GGA-PBEsol predicts that CaCdAl8O14 in C2 (remark: doubtful) has a hole mass (harmonic mean over directions) of 1.505 m_e.
WC predicts that Hf2N2Te in Immm has a hole mass (harmonic mean over directions) of 0.677 m_e.
mBJ gives BeMgSi2P4 in I-4 a hole mass (harmonic mean over directions) of 0.503 m_e.
GGA-PBEsol predicts that Ba4MgCdBi4 in Cm (remark: doubtful: the gap is so narrow that the bands may be inverted) has a hole mass (harmonic mean over directions) of 0.131 m_e.
mBEEF gives NaCa2AsO in P4/mmm a hole mass (harmonic mean over directions) of 0.275 m_e.
HSE gives MgGeO3 in R32 (remark: doubtful) a hole mass (harmonic mean over directions) of 2.394 m_e.
r²SCAN predicts that CaMgSe2 in R3m has a hole mass (harmonic mean over directions) of 0.442 m_e and an energy relative to the R-3m structure of 81.15 meV/atom.
DFT-LDA predicts that SrCdAsI in R-3m has a hole mass (harmonic mean over directions) of 0.254 m_e.
r²SCAN gives Mg2In2Br5Cl in I4/mmm a hole mass (harmonic mean over directions) of 0.699 m_e and a highest zone-centre vibration of the computed cell of 281.8 cm⁻¹.
rVV10 gives SnGe3Se4 in Pm a hole mass (harmonic mean over directions) of 0.480 m_e, a shear modulus (Hill average) of 15.38 GPa, a Young's modulus (Hill average) of 39.18 GPa and a Poisson's ratio (Hill average) of 0.274.
HLE17 gives MgIn2Se3S in P1 (remark: doubtful) a hole mass (harmonic mean over directions) of 0.631 m_e.
r²SCAN predicts that CsAg2ScP2O8 in P-3m1 (remark: doubtful) has a hole mass (harmonic mean over directions) of 4.187 m_e.
r²SCAN predicts that GaAl4Sb5 in Cm has a hole mass (harmonic mean over directions) of 0.176 m_e.
GAM gives YCd2AsO6 in R3 a hole mass (harmonic mean over directions) of 3.204 m_e.
SCAN predicts that ScGaAl2N4 in P3m1 has a hole mass (harmonic mean over directions) of 0.842 m_e.
r2SCAN+rVV10 gives CaZn7S5Se3 in P3m1 a hole mass (harmonic mean over directions) of 0.459 m_e.